1. GaIn$_3$SSe$_3$ (P3m1): PBE+D3(BJ) hole effective mass (harmonic mean over directions) 0.153 m0